We ran PET-OMat-S (machine-learned potential) on Nb4W2Ta3 (space group P-3m1) and found that its bulk modulus B is 196 GPa.
When Ni7CuN2 (space group P4/mmm) (in the unit cell of Mn7CuN2) is calculated with HSE12s, the maximum atom-resolved spin moment is 0.992 Bohr magnetons.
We ran DFT-PBEsol on Ta4CrFe3 (space group I4/mmm) and found that its ΔE_f is -0.16 eV/atom.
We ran DFT-PBEsol on Ba5YC6 (space group C2/m) (in the unit cell of Ba5YO6) and found that its average nearest-neighbor distance ⟨d_NN⟩ is 2.489 Å.